Computed values

We ran r2SCAN on interstitial H in amorphous In-Ga-Zn oxide (In:Ga:Zn = 3:2:1) (mean over O sites bonded to 2 In + 1 Zn) (remark: a learned potential made the glass; not checked against measurements) and found that its energy relative to the average O site (charge +1) is -0.28 eV.
We ran HSE06 on the point defect v_Zn in monoclinic indium gallium zinc oxide InGaZnO4 (space group P2/m) (with its cations ordered, net spin 1 μB at charge +1 and 0 μB at charge 0) (remark: one charge is never the lowest (negative U)) and found that its transition level above valence band (+1/0) is 1.29 eV and its transition level below conduction band (+1/0) is 1.73 eV.
When an F atom (bonded to Mo; F-Mo 1.87 Å) of intact adsorbed MoF6 on pristine Rh(111) (coverage 1.01 per nm²) is calculated with RPBE ΔSCF on r2SCAN+rVV10 geometries (remark: its lab check passed, but had no case like this; a charge-transfer final state, so the main line may lie higher), the core-level F 1s binding energy (from the Fermi level, calibrated to one measured line) is 682.88 eV.
We ran r2SCAN on cation-codoped polar orthorhombic Hf0.5Zr0.5O2 containing Gd (6.25% of cation sites) and Ta (6.25% of cation sites) (stress-free, one quasi-random Hf14Zr14Gd2Ta2O64 cell) (remark: not checked against measurements) and found that its Hill bulk modulus is 206 GPa and its Hill shear modulus is 107 GPa.
We ran r2SCAN on vacancy-mediated Ag diffusion in hexagonal titanium aluminum carbide Ti2AlC (space group P6_3/mmc) (on Al's site, paired with a vacancy of Al) (remark: not checked against measurements; activation energies built on it missed their lab check) and found that its migration barrier (within the (001) plane) is 0.88 eV and its top of the highest hop in which the guest moves (above the lowest guest-vacancy pair) is 0.38 eV.
We ran ωB97M-V//ωB97X-D3(BJ) on gaseous Ru(OMe)3 (name: trimethoxoruthenium) (remark: not checked against measurements) and found that its adiabatic ionization energy is 7.75 eV and its vertical electron affinity is 0.79 eV.
We ran PBEsol ΔSCF on r2SCAN+rVV10 geometries on a C atom (bonded to 3 H and S) of intact adsorbed MeSH on bare, unpassivated (0001) surface of the α polymorph of Al2O3 (coverage 0.73 per nm²) (remark: not checked against measurements) and found that its core-level C 1s binding-energy shift (relative to C bonded to 3 H and S in gaseous MeSH) is -0.31 eV.
We ran rev-vdW-DF2 on a layer of atomic O on the Ni/Si-terminated NiSi(111) surface (axes b < a < c, 5.2 O atoms/nm²) (remark: this method missed its lab check on pure metals; the layer reconstructs the surface, and other reconstructions may be lower) and found that its mean adsorption energy per O atom (O taken from gaseous H2O minus H2, negative if exothermic) is -1.09 eV.
When gaseous Ni(CO)3(thf) (name: tricarbonyl(tetrahydrofuran)nickel) is calculated with binary-encounter-Bethe (BEB) theory on Hartree-Fock orbitals with an ωB97M-V threshold (remark: not checked against measurements; its ionization threshold is unsure; Hartree-Fock's electronic state may differ from DFT's), the peak total electron-impact ionization cross section is 21.5 Å² and the electron energy at the peak of the ionization cross section is 96 eV.
When the N_Si–C_i complex in diamond cubic Si (space group Fd-3m) (in its lowest form at each charge) is calculated with DD-r2SCAN, the lowest principal value of the elastic dipole (positive if it expands the crystal) (charge -1, Fermi level at the valence band top) is -24.3 eV, the middle principal value of the elastic dipole (positive if it expands the crystal) (charge -1, Fermi level at the valence band top) is -14.2 eV and the highest principal value of the elastic dipole (positive if it expands the crystal) (charge -1, Fermi level at the valence band top) is -3.4 eV.
When aqueous [TaBr(OH)4(H2O)] (distorted octahedral, singlet) is calculated with B3LYP-D4/C-PCM with no outer waters, the bond length from Ta to Br is 2.742 Å, the shortest bond length from Ta to hydroxide is 1.916 Å, the longest bond length from Ta to hydroxide is 1.924 Å and the bond length from Ta to water is 2.315 Å.
When a substitutional H on an O site in amorphous indium zinc oxide (In/Zn = 1/1) (mean over sites) is calculated with DD-PBE0 (remark: a learned potential made the glass; not checked against measurements), the reaction energy per H of filling the vacancy from H2 gas (negative if favourable) (charge 0 when empty and +1 when filled, Fermi level at the conduction band minimum) is -0.30 eV and the reaction energy per H of filling the vacancy from H2 gas (negative if favourable) (charge +2 when empty and +1 when filled, Fermi level at the conduction band minimum) is -0.61 eV.
When one impact of a neutral 5 eV Cl atom on bare Cu(111) surface (incident along the normal, aimed at a point 0.1 Å from the highest Cu atom, on a line that passes 0.10 Å from Cu at the top and 1.36 Å from Cu 2.1 Å below the top, slab at 0 K, depths below the host's highest atom, negative above it) is calculated with r2SCAN molecular dynamics (remark: the total energy wasn't well conserved; one trajectory, not a mean), the kinetic energy of the slab (at 1.3 fs) is 0.00 eV, the kinetic energy of the slab (at 11.5 fs) is 0.01 eV, the kinetic energy of the slab (at 21.1 fs) is 0.02 eV, the kinetic energy of the slab (at 30.8 fs) is 1.46 eV, the kinetic energy of the slab (at 41.4 fs) is 5.97 eV and the kinetic energy of the slab (at 67.6 fs) is 3.53 eV.
We ran r2SCAN+rVV10 on single Na atom on suspended single-layer 1H-WSe2 with one V_Se in the top face (at the transition state for passing through) and found that its height above the sheet's mid-plane is -1.04 Å, its Bader charge of Na is 0.76 e, its Hirshfeld moment of Na is 0.01 μB, its net spin moment is 1 μB, its shortest Na-Se distance is 2.41 Å and its shortest Na-W distance is 2.61 Å.
We ran HSE06 on the C_Si–H_i complex in beta-Si3N4 (space group P6_3/m) (in its lowest form at each charge) (remark: not checked against measurements) and found that its transition level above the valence band top at a hydrostatic volume change of -1.5% (+1/-1) is 2.870 eV, its transition level above the valence band top at a hydrostatic volume change of +1.5% (+1/-1) is 2.873 eV, its transition level above the valence band top at -2% biaxial strain in the (001) plane (+1/-1) is 2.860 eV, its transition level above the valence band top at +2% biaxial strain in the (001) plane (+1/-1) is 2.884 eV, its transition level above the valence band top at -1% strain under uniaxial stress along [100] in the most favourable orientation (+1/-1) is 2.889 eV and its transition level above the valence band top at +1% strain under uniaxial stress along [100] in the most favourable orientation (+1/-1) is 2.869 eV.
When the etch step F(g) → F (on its neighbour Si), with the surface's Si-Si parted (the first reaction of F• near the Ge-Si dimer bond of (*Ge)2(*SiF)GeF) on Si0.5Ge0.5(100)-(2×1), with one F on each dimer atom (1.22 nm² cell) is calculated with rev-vdW-DF2//r2SCAN+rVV10 (remark: r2SCAN+rVV10 missed its lab check on barriers; a barrierless path may exist; a lower path may exist; another bond may react more easily; its electronic state is in doubt; one random arrangement of the alloy; semilocal DFT tends to lower or remove radicals' barriers; the etchant has already bound at the start; the saddle may be that of another motion), the activation barrier (from the start of the path) is 0.25 eV and the transition-state energy (relative to the separated reactants) is -3.20 eV.